Computed values

B2 Co9 Ge4 [I-42m, no. 121], neutral Co interstitial (Co_{i}), 30-atom cell by r2SCAN -> greatest distance moved by any host atom 0.288 Å